DFT results

clean Ge(100)-p(2×2) (buckled dimers) + 0.8 HF/nm², recoil ejection of F from the surface, outermost F coordinated to 1 Ge of the surface, kicked straight out along the normal, lateral cell area 1.28 nm², 0 K by r2SCAN meta-GGA (remark: Bader's method divides the host's own bonds unreliably) -> mean Bader charge of the Ge bonded to it (before the kick) 0.63 e